Relaxed structures from a DFT study of a vacancy of Zn in ZnTe (F-43m)

They can include metastable forms and reference structures, such as a clean host or a free molecule. Learned potentials proposed many of the starting structures, and made any amorphous part.

A periodic cell (Te128Zn127, charge -2), relaxed in HSEsol:
255
Lattice="-12.1394 12.1394 12.1394 12.1394 -12.1394 12.1394 12.1394 12.1394 -12.1394" pbc="T T T"
Zn 12.142 9.1 -9.093
Zn 9.109 12.137 -9.096
Te 7.587 7.587 -7.586
Te 13.658 7.589 -7.575
Te 10.626 10.622 -7.579
Te 7.588 13.656 -7.584
Zn 12.135 6.066 -6.056
Zn 9.114 9.095 -6.059
Zn 6.076 12.137 -6.064
Te 4.553 7.586 -4.551
Te 4.552 13.657 -4.552
Te 13.66 4.559 -4.545
Te 10.628 7.591 -4.545
Te 7.593 10.622 -4.547
Zn 12.135 3.048 -3.037
Zn 18.186 3.064 -3.011
Zn 3.032 6.07 -3.034
Zn 9.117 6.066 -3.037
Zn 15.087 6.14 -2.964
Zn 12.208 9.018 -2.964
Zn 6.08 9.1 -3.031
Zn 3.036 12.139 -3.034
Zn 9.133 12.117 -3.011
Zn 6.076 15.169 -3.032
Te 1.516 1.517 -1.518
Te 7.587 1.518 -1.517
Te 13.658 1.528 -1.515
Te 19.721 1.524 -1.517
Te 4.553 4.552 -1.517
Te 10.628 4.559 -1.513
Te 16.686 4.584 -1.512
Te 7.597 7.589 -1.515
Te 4.555 10.621 -1.516
Te 10.653 10.617 -1.512
Te 1.515 13.657 -1.517
Te 7.593 13.652 -1.517
Te 4.552 16.692 -1.518
Te 13.769 7.7 -1.403
Zn 12.208 6.14 -0.085
Zn -0.001 0 0.003
Zn 6.069 0 -0.001
Zn 12.142 0.011 -0.004
Zn 18.205 0.011 0.005
Zn 3.034 3.035 0.001
Zn 9.114 3.045 -0.008
Zn 15.173 3.076 0.001
Zn 6.08 6.073 -0.004
Zn 3.034 9.104 0.001
Zn 9.145 9.104 0.001
Zn 6.08 12.136 0.005
Zn 3.034 15.174 0.001
Zn -0.001 18.209 -0.001
Te 1.517 -1.518 1.522
Te 7.586 -1.517 1.52
Te 13.657 -1.514 1.518
Te 19.726 -1.516 1.519
Te -1.519 1.517 1.519
Te 4.552 1.517 1.52
Te 10.626 1.524 1.518
Te 16.689 1.528 1.516
Te 1.515 4.552 1.519
Te 7.593 4.557 1.518
Te 13.66 4.585 1.514
Te 4.555 7.588 1.518
Te 10.653 7.592 1.514
Te 1.513 10.621 1.518
Te 7.597 10.62 1.516
Te 4.553 13.657 1.519
Te 1.516 16.692 1.52
Te -1.518 19.726 1.52
Zn 6.066 -3.03 3.047
Zn 12.139 -3.033 3.036
Zn 18.208 -3.037 3.036
Zn 3.039 -0.003 3.047
Zn 9.109 0.007 3.033
Zn 15.178 0.011 3.033
Zn 0.001 3.03 3.043
Zn 6.076 3.04 3.033
Zn 18.211 3.048 3.039
Zn 12.161 3.064 3.013
Zn 3.036 6.07 3.036
Zn 9.133 6.092 3.013
Zn 15.259 6.14 2.966
Zn -0.012 9.1 3.033
Zn 6.08 9.109 3.033
Zn 12.208 9.19 2.966
Zn 3.032 12.139 3.036
Zn 9.117 12.143 3.039
Zn -0.008 15.169 3.033
Zn 6.066 15.179 3.043
Zn 3.029 18.212 3.047
Te 13.656 1.524 4.549
Te 10.627 4.558 4.547
Te 16.687 4.559 4.546
Te 7.593 7.587 4.549
Te 13.66 7.592 4.521
Te -1.525 10.622 4.549
Te 10.628 10.618 4.546
Te 7.582 -4.553 4.56
Te 13.655 -4.554 4.553
Te 4.549 -1.52 4.564
Te 10.621 -1.517 4.553
Te 16.691 -1.516 4.553
Te 1.516 1.513 4.56
Te 7.588 1.519 4.552
Te -1.518 4.55 4.555
Te 4.552 4.552 4.553
Te 1.515 7.586 4.553
Te 4.553 10.622 4.553
Te 1.516 13.657 4.553
Te 7.585 13.659 4.555
Te -1.52 16.689 4.552
Te 4.552 16.696 4.56
Zn 12.161 6.092 6.041
Zn 12.131 -6.067 6.076
Zn 6.046 -6.047 6.1
Zn 3.034 -3.035 6.112
Zn 9.094 -3.026 6.08
Zn 15.173 -3.035 6.071
Zn 0.022 -0.023 6.1
Zn 6.072 0.003 6.084
Zn 12.141 0.007 6.065
Zn -3.027 3.026 6.079
Zn 3.043 3.025 6.08
Zn 9.112 3.043 6.062
Zn 15.182 3.045 6.061
Zn 0.002 6.062 6.076
Zn 6.076 6.072 6.065
Zn -3.046 9.095 6.061
Zn 3.034 9.104 6.071
Zn 9.114 9.113 6.061
Zn -0.008 12.137 6.065
Zn 6.066 12.147 6.076
Zn -3.044 15.165 6.062
Zn 3.025 15.184 6.08
Te 7.58 -7.581 7.594
Te 13.656 -7.588 7.588
Te 10.614 -4.553 7.593
Te 4.547 -4.548 7.62
Te 1.521 -1.522 7.62
Te 7.579 -1.522 7.595
Te 13.654 -1.517 7.588
Te -1.512 1.511 7.594
Te 4.547 1.51 7.595
Te 10.622 1.519 7.586
Te 1.516 4.545 7.592
Te -4.551 4.55 7.589
Te 7.588 4.553 7.586
Te 13.656 4.557 7.581
Te -1.519 7.587 7.588
Te 4.552 7.585 7.588
Te 10.626 7.587 7.581
Te -4.558 10.622 7.581
Te 1.516 10.624 7.588
Te 7.586 10.622 7.588
Te -1.52 13.656 7.586
Te 4.552 13.664 7.592
Te -4.554 16.689 7.586
Zn 12.131 -9.1 9.108
Zn 9.074 -6.047 9.128
Zn 12.128 -3.03 9.108
Zn 9.09 0.003 9.102
Zn 0.022 3.005 9.128
Zn 6.072 3.021 9.102
Zn 12.141 3.04 9.098
Zn -3.031 6.062 9.108
Zn 3.039 6.059 9.109
Zn 9.109 6.072 9.098
Zn 15.178 6.073 9.094
Zn -6.074 9.1 9.094
Zn -0.001 9.102 9.105
Zn 6.069 9.107 9.106
Zn 12.142 9.109 9.094
Zn -3.041 12.137 9.098
Zn 9.099 12.147 9.108
Zn 3.029 12.15 9.108
Zn -6.073 15.169 9.098
Zn 5.999 -2.949 9.175
Zn 3.12 -0.07 9.175
Te 10.614 -7.583 10.623
Te 13.653 -4.552 10.623
Te 7.554 -4.548 10.627
Te 10.61 -1.52 10.625
Te 1.521 1.485 10.627
Te 7.579 1.51 10.627
Te -1.514 4.545 10.623
Te 4.549 4.541 10.625
Te 10.621 4.552 10.622
Te -4.553 7.586 10.621
Te 1.517 7.584 10.624
Te 7.586 7.585 10.622
Te 13.657 7.588 10.62
Te -7.589 10.621 10.62
Te -1.518 10.624 10.622
Te 4.551 10.625 10.624
Te 10.621 10.622 10.621
Te 4.438 -1.631 10.736
Zn 9.094 -9.095 12.149
Zn 12.128 -6.067 12.145
Zn 9.062 -3.035 12.14
Zn 5.999 -0.07 12.054
Zn 12.128 -0.003 12.136
Zn -3.026 3.025 12.149
Zn 3.034 2.993 12.14
Zn 9.094 3.025 12.131
Zn -6.071 6.07 12.142
Zn 0.002 6.059 12.145
Zn 6.066 6.059 12.136
Zn -9.105 9.104 12.14
Zn -3.036 9.104 12.14
Zn 3.034 9.104 12.14
Zn 9.104 9.104 12.14
Zn 5.999 -6 12.226
Zn 0.069 -0.07 12.226
Te 4.438 -4.439 13.544
Te 1.63 -1.631 13.544
Te 7.579 -7.58 13.654
Te 10.61 -4.551 13.656
Te 7.554 -1.522 13.653
Te -1.511 1.51 13.654
Te 4.547 1.485 13.653
Te 10.614 1.513 13.658
Te 1.518 4.541 13.656
Te 7.582 4.545 13.658
Te -4.553 4.552 13.658
Te -7.589 7.588 13.661
Te -1.518 7.585 13.658
Te 4.551 7.584 13.657
Zn 5.999 -3.121 15.105
Zn 2.948 -0.07 15.105
Zn 9.09 -6.073 15.178
Zn 9.074 -0.023 15.152
Zn -0.004 3.021 15.178
Zn 6.046 3.005 15.152
Zn -3.041 6.072 15.183
Zn 3.029 6.059 15.172
Zn 9.099 6.062 15.173
Te 7.579 -4.548 16.686
Te 4.547 -1.522 16.66
Te 1.521 1.51 16.686
Te 7.58 1.511 16.686
Te 4.551 4.545 16.688
Te -1.52 4.553 16.695
Zn 6.072 -6.073 18.197
Zn 3.034 -3.035 18.168
Zn -0.004 0.003 18.197
Zn 6.046 -0.023 18.181
Zn -3.044 3.043 18.219
Zn 3.025 3.025 18.2
Zn 6.066 6.062 18.205
Te 4.549 -4.551 19.716
Te 1.518 -1.52 19.716
Te -1.52 1.519 19.728
Te 4.551 1.513 19.72
Zn 3.029 -0.003 21.234
